crystal; space group; theory; remark; bulk modulus [GPa]
Sc2IrCu; Fm-3m; PET-OMAD-S (machine-learned potential); -; 129
gold vanadium telluride (Au₃VTe₄); P4̄3m, no. 215; rev-vdW-DF2; -; 27
Rb-Pt compound Rb₂Pt; Fm3̄m, no. 225; LDA; -; 22
Ag₂CdGeS₂Te₂; Fmm2, no. 42; PET-OMat-S (machine-learned potential); -; 43
BeHgGeS₄; I4̄, no. 82; PBEsol; -; 50
Au-In compound Au₂In; Cmc2₁, no. 36; PET-OMat-S (machine-learned potential); doubtful: it relaxed to a cell whose proportions differ from the given one's by over 8%; 84
Cs₂Y₂S₃Te; P3m1, no. 156; PBEsol; -; 41
Ti-Ni-Ag compound Ti₄NiAg; Cmmm, no. 65; SevenNet-0 (machine-learned potential); -; 122